Computed values

Within r2SCAN meta-GGA, the oxygen vacancy with an added hydrogen atom near the interface of SiO2 deposited on GaN(1-100) (0.7 Å from interface 1 on the amorphous SiO2 side) (remark: one site in one model; shallow levels aren't counted) is found to have a stable charge state for EF from EV to EC in GaN of 1 e.